{"formula": "substrate-free (0001) slab of 6 cation planes cut from hexagonal La2O3 (space group P-3m1)", "case": "indexed on a 3.9 × 3.9 × 6.1 Å cell, 2×2 cell, bare, doped with 1 Hf for La and 1 N for O per 53 Å² cell, dopants in the second cation layer", "xc": "PBEsol on r2SCAN+rVV10 geometries", "remark": "the same calculation in r2SCAN+rVV10 missed its lab check", "segregation energy from the film's middle (negative if favorable) [eV per Hf]": -0.309}
{"formula": "metal-ferroelectric-metal stack of (001)-oriented Pca2_1 Hf0.5Zr0.5O2 and Si-terminated CoSi2(001) at zero bias", "case": "8 cation planes thick, ordered alloy, fluorite-type CoSi2 strained to fit the film, abrupt single-domain model, polarization counted from cubic fluorite, with 1/2 O added for each outermost cation at its top interface, polarized toward the top interface", "xc": "PBEsol on r2SCAN+rVV10 geometries", "remark": "the same calculation in HSE06 missed its lab check; the electrode is strained by up to 5.1%", "electron injection barrier at the electrode from which the polarization points away [eV]": 1.22, "conduction-band offset from the electrode Fermi level (P toward the interface) [eV]": 0.88, "p-type Schottky barrier with polarisation pointing away from the interface [eV]": 2.80, "hole barrier height for polarization directed toward the interface [eV]": 3.14}
{"formula": "4H-SiC", "case": "Cl_C–P_Si complex, 4H polytype, charge +2, on the C site with 4 Si at 1.89 Å and the Si site with 4 C at 1.89 to 1.90 Å, atom: P with 3 C at 1.80 to 1.81 Å and 2 Si at 2.42 to 2.44 Å, part of the defect", "xc": "DFT-r2SCAN", "QTAIM atomic charge of P in the ground state [e]": 1.35}
{"formula": "initially bare rutile SnO2(110), after replacing 2.3 O per nm² by 2 Br each", "case": "1.29 nm² cell", "xc": "r2SCAN+rVV10", "remark": "sensitive to the slab's thickness", "VBM of the upper half of the slab vs. vacuum [eV]": -7.33, "E_CBM − E_vac for the slab's top half [eV]": -5.75}
{"formula": "aqueous cleavage of the Ga-O bond of Ga(OH)2(H2O)-OSn(OH)3 (a cluster model of an oxide of In, Ga, Zn or Sn, such as IGZO or ITO) by HF2⁻", "case": "3 additional explicit water molecules, 1 M etchant, pathway in which the metal first binds the incoming group", "xc": "r2SCAN-D4/SMD//B3LYP-D4", "remark": "this method missed its lab check; the change with temperature is unreliable; the metal has fewer neighbors than in many solids, so may react far more easily than its film; the metal may hold too few waters; ωB97M-V's barriers on metals are below measured ones; forms with a further bridge, which can be much lower, were left out", "log10 of the pseudo-first-order Eyring rate constant per bond in s⁻¹ at 80 °C and 1 mol/L etchant": 7.1}
{"formula": "amorphous 3:2:1 indium-gallium-zinc oxide", "case": "O atom (bonded to 1 In and 2 Ga; 2.57 Å from the defect) at an O vacancy holding two H (charge 0; as two H on metals; the missing O was bonded to 3 In and 1 Ga; nearest metals In at 2.1 Å, Ga at 2.2 Å, In at 2.4 Å, In at 2.4 Å and Ga at 3.7 Å)", "xc": "HSE06 on r2SCAN geometries", "remark": "such values missed their lab check; a learned potential made the glass", "C_Q(¹⁷O) [MHz]": 5.37}
{"formula": "GaF3(01-12) at its sixfold site", "case": "reaction Ga* + 3 F* + HNMe2(g) → Ga vacancy + GaF2(NMe2)(g) + HF(g) at a top Ga atom (originally bonded to 6 F), 2.01 nm² cell", "xc": "r2SCAN+rVV10", "remark": "this method missed its lab check on which materials etch", "overall energy of reaction per atom etched [eV]": 4.90}
{"formula": "amorphous ternary oxide containing indium and gallium in a mole ratio of 1 to 1", "case": "O atom (bonded to 2 In and 2 Ga; 2.82 Å from the defect) at interstitial H (charge -1; as a hydroxyl; nearest metals Ga at 2.6 Å, In at 2.6 Å, In at 2.6 Å, Ga at 3.1 Å and In at 3.2 Å)", "xc": "LAK on r2SCAN geometries", "remark": "such values missed their lab check; a learned potential made the glass; it may ionize in a larger cell; metals trap two of the electrons, and in HSE06 such forms are almost never as stable as charge +1; includes a lasting rearrangement of the glass", "C_Q(¹⁷O) [MHz]": 1.98}
{"formula": "excess bromine atom in a-Ta2N", "case": "in one cell, at the highest saddle of the easiest endless path, with nearby atoms Ta 2.47, Ta 2.51, Ta 2.52, Ta 2.56, Ta 2.58, Ta 2.76 Å away, without zero-point energy", "xc": "PBEsol on rescaled r2SCAN geometries", "remark": "not checked against measurements; a site's energy may be too low, if the glass itself settled; a most stable site has a host atom moved to another place, and a lower one may have been missed; for H in metallic glasses such barriers are mostly above the measured ones; a learned potential made the glass", "diffusion energy barrier [eV]": 4.33}
{"formula": "GaS monolayer, free-standing, with one top-side S point vacancy and one Ca atom", "xc": "HSE06+rVV10 on r2SCAN+rVV10 geometries", "remark": "the same calculation in r2SCAN+rVV10 missed its lab check; a lower state that displaces an atom of the sheet isn't counted", "binding energy at the most stable site, relative to the free atom (positive = bound) [eV]": 2.67, "energy at the most stable site relative to an adatom on the pristine sheet [eV]": -1.16}
{"formula": "diamond cubic Si", "sg": "Fd-3m", "case": "Se on Si's site next to interstitial Ni, charge +1, spin 1/2, about Cs symmetry", "xc": "r2SCAN on HSE06 geometries", "remark": "probably depends on the cell's size", "spin population summed over all Ni atoms [electrons]": 0.07, "spin population summed over all Se atoms [electrons]": 0.04, "spin population summed over all Si atoms [electrons]": 0.88}
{"formula": "the reaction H2* → 2 H* on Co/Si-terminated CoSi(100) precovered with 8.5 Cl per nm²", "case": "1.17 nm² cell", "xc": "harmonic transition-state theory on r2SCAN+rVV10//rev-vdW-DF2", "remark": "the same calculation in rev-vdW-DF2 missed its lab check on clean surfaces' barriers; the surface itself rearranges; any barrier to entering the layer is left out; the slab's lower magnetic state isn't used", "log10(s_r) at 300 °C, with s_r the reactive sticking coefficient without blocking by the layer": -1.2}
{"formula": "NbAl3", "sg": "I4/mmm", "case": "Ni on Nb's site, rich limits set by the pure elements or spontaneous vacancies, ignoring other compounds", "xc": "optB86b-vdW on r2SCAN geometries", "remark": "not checked against measurements", "dissolution energy of Ni from bulk Ni (Nb-rich) [eV]": 1.31, "dissolution energy of Ni from bulk Ni (Al-rich) [eV]": -0.37}
{"formula": "aminated m-HfO2(001) (bridging NH2: 3.8 nm⁻², bridging OH: 3.8 nm⁻²)", "case": "band of the antisymmetric N-H stretch of NH2 bonded to two Hf (one mode per cell) at the reacting site before the step N-H* + SiMe3(NMe2) → N-SiMe3* + HNMe2, in-plane cell area of 1.1 nm²", "xc": "r2SCAN+rVV10", "remark": "not checked against measurements", "per-cell infrared absorption intensity for light polarized normal to the surface [km/mol]": 1.3}
{"formula": "bare CoSi2(111), ending in a Si-Co-Si trilayer", "case": "Si atom (bonded to 3 H and N) of intact adsorbed SiH3(NMe2), coverage 0.91 per nm²", "xc": "r2SCAN on r2SCAN+rVV10 geometries", "remark": "at best metastable, as a reacted form is lower", "Q_Bader of Si (ground state) [e]": 2.69, "final-state partial charge on Si from Bader analysis, including the charge of the core hole [e]": 1.81, "Bader electrons gained by the adsorbate upon core-hole creation (overestimates the charge transfer)": 0.50}
{"formula": "a-SiO2 with 4.1 surface OH sites per nm²", "case": "gain peak (mostly the O-H stretch of hydrogen-bonded OH bonded to Si) in the infrared difference spectrum (after less before, reacting groups only, field normal to the surface, 20 cm-1 line width) of the step O-H* + O-Si(nPr)Cl2* → (O)2Si(nPr)Cl* + HCl (earlier: Si(nPr)Cl3 binds at O-H and loses Cl as HCl), in-plane cell area of 1.5 nm²", "xc": "r2SCAN+rVV10", "remark": "such values missed their lab check in r2SCAN+rVV10; one small patch, and a learned potential made the glass; the product may have lower forms", "ω_harm [cm⁻¹]": 3656}
{"formula": "amorphous ternary oxide containing gallium and zinc in a mole ratio of 1 to 2", "case": "Zn atom (bonded to 4 O; 2.95 Å from the defect) at interstitial H (charge -1; as a hydroxyl; nearest metals Zn at 2.4 Å, Zn at 2.4 Å, Zn at 2.4 Å, Zn at 2.7 Å and Ga at 2.9 Å)", "xc": "DFT-r2SCAN", "remark": "such values missed their lab check; a learned potential made the glass; it may ionize in a larger cell; metals trap two of the electrons, and in HSE06 such forms are almost never as stable as charge +1; includes a lasting rearrangement of the glass; the sign means little, as η is near 1", "zinc-67 quadrupolar coupling C_Q [MHz]": -11.5, "quadrupolar asymmetry parameter η_Q": 0.97}
{"formula": "a free-standing (001) film of 6 cation layers cut from polar orthorhombic (Pca21) Hf0.5Zr0.5O2", "case": "polar axis c, Hf and Zr in alternate planes, 1×2 cell, with 2 × (OH⁻ added on the positive face and H⁺ added on the negative face), doped with 1 Ca for Hf and 1 O vacancy per 53 Å² cell, dopants in the outermost cation layer at the polarization's positive face", "xc": "r2SCAN+rVV10", "remark": "this method missed its lab check; includes a lasting rearrangement of the host; includes a rearrangement of a face with the dopants in the middle", "Ca segregation energy relative to the film center, negative when favorable [eV per Ca]": -0.684}
{"formula": "transition state of the gas-phase reaction Ru(C2H5)Cp(CO)2 + Si(OH)(OSiH3)3 → Ru(C2H5)(OH)(CO)2 + Si(OSiH3)3(cyclo[CHCHCHCHCH])", "case": "singlet path, step 1 of 2; second reactant: a molecular model of a lone silanol; surface modeled: silica", "xc": "ωB97X-D3(BJ)", "remark": "another of the model's groups binds in the highest saddle, which may lie too low", "ruthenium–carbon distance for the bond that the reaction cleaves [Å]": 2.37, "Ru-C MBO (bond broken on reaction)": 0.96, "silicon–oxygen distance for the bond that the reaction cleaves [Å]": 1.70, "Si-O MBO (bond broken on reaction)": 0.96, "ruthenium–oxygen distance for the bond that the reaction forms [Å]": 2.14, "Mayer bond index of the Ru-O bond that the reaction creates": 0.20}
{"formula": "N on O's site near the interface of amorphous HfO2 on amorphous InGaZn4O7", "case": "0.2 Å into the amorphous InGaZn4O7 from interface 2, at a site bonded to 2 Hf + 1 Zn", "xc": "DFT-HSE06", "remark": "one site in one model; one charge is only metastable; the glass itself may hold the carrier; includes a wider rearrangement of the stack; not converged with the cell's size; this method missed its lab check", "ε(+3/+2) − E_VBM, a-InGaZn4O7 [eV]": 2.79, "depth of the (+3/+2) defect level below the conduction band edge of amorphous InGaZn4O7 [eV]": -0.32, "ε(+3/+2) − E_VBM, a-HfO2 [eV]": 2.81, "depth of the (+3/+2) defect level below the conduction band edge of amorphous HfO2 [eV]": 2.75}
{"formula": "TaI5 adsorbed on Al-terminated Al3Ta(110) precovered with 5.7 I per nm²", "case": "in-plane cell area 1.4 nm²", "xc": "r2SCAN+rVV10//rev-vdW-DF2", "remark": "the same calculation in rev-vdW-DF2 missed its lab check on clean surfaces; an adsorbed state may be short-lived; it binds differently on the clean surface", "ΔE_ads relative to the clean surface (positive = weaker adsorption) [eV]": 2.14}
{"formula": "NH3 on Ru(10-15) with 2.2 TMM nm⁻² preadsorbed", "case": "1.35 nm² cell, tmm: trimethylenemethane", "xc": "RPBE//rev-vdW-DF2", "remark": "the same calculation in rev-vdW-DF2 missed its lab check on clean surfaces; the layer rearranges into a lower form than its reference; the layer has a lower arrangement that the search missed; the search may have missed a lower arrangement of the layer", "surface binding energy of the adsorbate, E_b (negative if bound) [eV]": -0.49, "ΔE_ads relative to the clean surface (positive = weaker adsorption) [eV]": 0.36}
{"formula": "a single Fe adatom at a B step (with a triangular microfacet) of Cu(111)", "xc": "transition-state theory on RPBE with r2SCAN+rVV10's prefactor", "remark": "the same calculation in r2SCAN+rVV10 missed its lab check on barriers", "k_edge per path for hopping along the step foot (T = 25 °C) [s⁻¹]": 1.2e+06, "k_edge per path for hopping along the step foot (T = 100 °C) [s⁻¹]": 2.3e+07, "k_edge per path for hopping along the step foot (T = 250 °C) [s⁻¹]": 6.8e+08, "k_edge per path for hopping along the step foot (T = 400 °C) [s⁻¹]": 4.4e+09}
{"formula": "fluorinated bixbyite In2O3(111), with 10.1 F per nm²", "case": "recoil ejection of InF from the surface, outward normal kick, whole InF moiety with shared ligands, anchored by 2 In-O, 3 In-F and 1 F-In bonds, In 1.32 Å below the highest atom, 1.78 nm² cell, 0 K", "xc": "r2SCAN molecular dynamics", "remark": "not checked against measurements", "estimated outward kinetic energy of the ejected InF4 after a recoil of 12.42 eV [eV]": 0.57, "estimated outward kinetic energy of the ejected InF4 after a recoil of 13.1 eV [eV]": 0.98, "estimated outward kinetic energy of the ejected InF4 after a recoil of 13.82 eV [eV]": 0.31}